First-principles data

1. AgGaSO₅ (#15): DFT-r2SCAN mean atomic volume 12 Å³ per atom
2. Ga₄Al₂Sb₃As₃ (#115): DFT-r2SCAN CBM effective mass 0.06 m0
3. PdCu₄As (#216): DFT-HSE06 mean atomic volume 13 Å³ per atom
4. hcp rubidium (#194): DFT-HSE06 calculated VBM–CBM gap 0.0 eV [measured: Rb (phase not stated): band gap 0 eV (a metal, no gap)]